Calculations on Ag2CdGeSe4 (I-4) with HSE yield a Young's modulus of 41.3 GPa, a shear modulus of 15 GPa, a bulk modulus of 49 GPa and a universal index of elastic anisotropy of 0.74. With HSE, we obtain for HgZn3Se4 (No. 31) a Young's modulus of 65.3 GPa, a shear modulus of 25 GPa and a bulk modulus of 58 GPa.